Computed values

Crystal; Case; Method; Remark; Result
Co at the (10-11)[1-210] symmetric tilt grain boundary in hcp Ru; substituting for Ru, 1.52 solute atoms per nm²; r2SCAN; the functionals differ on the solute's moment; magnetic moment at the Co solute site 1.49 μB
a-In-Zn-O (cation ratio In:Zn = 1:3); "O atom (neighbours Zn at 1.95 Å (which has 4 O), Zn at 2.01 Å (4 O), Zn at 2.01 Å (3 O), In at 2.08 Å (5 O); 2.77 Å from the defect) at an O vacancy (charge 0; the missing O was bonded to 1 In and 3 Zn; nearest metals Zn at 1.6 Å, Zn at 1.8 Å, In at 1.9 Å, Zn at 3.1 Å and Zn at 3.2 Å), 1 eV broadening, energy scale calibrated to ZnO's measured peak"; LAK with a full core hole on r2SCAN geometries; "not checked against measurements; a learned potential made the glass; it may ionize in a larger cell"; "O K-edge σ_abs at peak 1 of 4 0.86 Mb; σ_abs at O K-edge peak 2 of 4 0.89 Mb; σ_abs at the 3rd of 4 O K-edge peaks 0.42 Mb; σ_peak (O K-edge, peak 4 of 4) 0.51 Mb"